Computed values

1. tantalum iridium silicide TaIrSi (No. 216), Ge_Si, 1-in-16 replacement: r²SCAN lattice parameter a 5.921 Å, average of the 4 shortest interatomic distances from the doping site 2.601 Å, relative change in mean atomic volume 0.207 %
2. Zn3MgSSe3 (No. 156), (11-20) surface, film 9.9 angstroms in thickness: HSE06 mean nearest-neighbor separation 2.398 Å, film thickness measured between the outermost atomic centers 8.739 Å, minimum distance between any two atoms 2.249 Å
3. Zr-Ru-Ga compound Zr3Ru4Ga (No. 166), V_Zr^{×} (14-fold site), pure-element reservoirs, 32-atom supercell: PET-MAD-S 1.6 (machine-learned potential) ΔEf 5.0 eV
4. AgCuGa4 (P4/mmm), Zn substituting for Ag, 1 in 4: HSE06 (remark: doubtful: it includes the strain energy of another functional's geometry) substitutional energy 0.0 eV
5. GeSeTe (P3m1), sheet, 2 layers: HSE06+D3(BJ) (remark: doubtful) WF 5.3 eV
6. Pd-Fe-Cu-Ni compound PdFeCu3Ni2 (No. 1): EAM (force field) GH 44.97 GPa, E_Hill 121.1 GPa, frequency of the highest optical mode at Γ in the computed cell 253.4 1/cm, polycrystalline Poisson's ratio ν (Hill average) 0.346, longitudinal wave speed cL in a polycrystal 4.551 km/s, S-wave velocity of the polycrystalline material 2.206 km/s
7. Cd4SeSPo2 (No. 82): HISS+SOC directionally averaged hole effective mass (harmonic mean) 0.102 m0, alloy formation enthalpy from the I-42d parent compounds Cd2SPo and Cd2SePo 0.600 meV atom⁻¹
8. yttrium scandium indium nitride YSc3In4N8 (No. 160), O_N (site 2 of 8), 12.5% O-doped: HSE06 computed max. energy gap near EF 0.580 eV, computed energy of the lowest unoccupied state relative to the highest occupied state 0.000 eV
9. wadsleyite-type Zn2SiO4: r²SCAN computed max. energy gap near EF 2.930 eV, computed energy of the lowest unoccupied state relative to the highest occupied state 2.930 eV; vs experimental value: Zn2SiO4 (willemite, R-3): band gap = 5.4 eV
10. yttrium platinum telluride Y2PtTe, (11-20)-oriented slab, with a thickness of about 12 Å, orientation given in the ordered crystal's own axes: HSE06 WF 3.3 eV
11. gadolinium cobalt aluminum germanide Gd2CoAl4Ge2 (No. 139), (100) surface, film 4.1 angstroms in thickness: r²SCAN+SOC density of states N(E) averaged over approximately EF ± 0.2 eV 0.567 states/eV per atom, maximum local spin moment 6.934 Bohr magnetons, magnitude of the largest atomic orbital magnetic moment 0.041 Bohr magnetons
12. β-Ni2P2O7, (110) surface, film 5.0 angstroms in thickness: r²SCAN+rVV10 (remark: not the ground state; doubtful: it includes the strain energy of another functional's geometry) surface formation energy 0.9 J/m²
13. Hg3Cs2Ge2S8 (No. 2), (001) surface, film 8.5 angstroms in thickness: HSEsol computed band-gap energy 3.0 eV
14. La-In-Ga-Al compound La2InGa4Al3 (No. 115), Au_Ga (site 1 of 3), 1-in-12 replacement: r²SCAN density of states N(E) averaged over approximately EF ± 0.4 eV 0.372 states/eV per atom
15. Sr2GeNAs (No. 11): LDA (remark: doubtful: it includes the strain energy of another functional's geometry) formation energy from the elements -1.0 eV per atom
16. zinc osmium fluoride ZnOsF6 (No. 143): SOGGA maximum local spin moment 1.916 Bohr magnetons
17. strontium hafnium oxide SrHfO3 (No. 63), Ce_Sr (4-fold site), 1-in-8 replacement: PET-OMat-S (machine-learned potential) substitutional energy 0.6 eV
18. Al5As3Sb2 (No. 160), (11-20) surface, film 4.1 angstroms in thickness: r²SCAN surface formation energy 0.6 J/m²
19. Ag-Zn-In compound Ag4ZnIn2 (No. 12), (100) surface, film 17.4 angstroms in thickness: PBEsol (remark: doubtful) WF 4.1 eV
20. calcium nickel gold nitride Ca2NiAuN (No. 123), V_N^{×}, pure-element reservoirs, 30-atom supercell: PET-OMat-S (machine-learned potential) ΔEf 2.5 eV
21. zirconium iron silicide Zr3Fe2Si3 (No. 63), Ge_Si (next to 2 Fe and 7 Zr), 1-in-18 replacement: LDA (remark: doubtful: it includes the strain energy of another functional's geometry) substitutional energy 0.2 eV
22. L12 Pd3Y (No. 221), V_Y^{×}, palladium-rich, 32 atoms/cell: r²SCAN+D3(BJ)-ATM (remark: doubtful) ΔEf 2.1 eV
23. Al4GaB3P8 (No. 8): r²SCAN lattice parameter a 12.70 Å, b lattice parameter 7.266 Å, c 6.261 Å
24. ZrNb2C2 (Immm), (100) surface, 9.7 Å film: HSEsol (remark: doubtful: it includes the strain energy of another functional's geometry) surface formation energy 3.5 J/m²
25. Ti3Si5C8 (No. 160): r²SCAN (remark: doubtful: the cell is unstable against strain in DFT) incompressibility 200 GPa
26. A15 Mo3Ge, Sr_Mo, 1-in-24 replacement: r²SCAN+SOC density of states N(E) averaged over approximately EF ± 0.4 eV 0.494 states/eV per atom
27. delafossite InCuO2 (No. 166), Li_In, 1-in-7 replacement: r²SCAN substitutional energy 1.3 eV
28. Ir-Co compound Ir3Co, (100)-oriented slab, thickness ≈ 8 Å, Ni substituted for the outermost Co: PBEsol (remark: doubtful) density of states N(E) averaged over approximately EF ± 0.2 eV 1.494 states/eV per atom
29. Ta-Cr compound Ta8Cr (No. 139): r²SCAN lattice parameter a 9.801 Å, c 3.250 Å
30. ZrHgS2 (R-3m), neutral Hg-on-Zr antisite, 28-atom cell: HSE06 computed max. energy gap near EF 0.738 eV, computed energy of the lowest unoccupied state relative to the highest occupied state 0.738 eV
31. Y2SSeH2 (P-3m1): DD-r²SCANH computed max. energy gap near EF 3.202 eV, computed energy of the lowest unoccupied state relative to the highest occupied state 3.202 eV
32. Cd5S2Se3 (No. 5), (100) surface, film 18.9 angstroms in thickness: r²SCAN+rVV10 electron affinity 5.0 eV